At the PBE+D3(BJ) level, ordered W<sub>0.5</sub>Mo<sub>0.5</sub>S<sub>2</sub> in Pmma, #51 (at p = 4 GPa) shows an average volume per atom of 16.4 A^3/atom.